Q: What does GGA-PBE give for a thin (110)-oriented layer of Ni-Zn compound NiZn (thickness ≈ 8 Å, Hg substituted for the outermost Zn)?
A: The average distance from each atom to its closest neighbor is 2.513 Å, the thickness between the outermost atoms is 7.054 Å and the substituent–host nearest-neighbor distance in the film is 2.650 Å.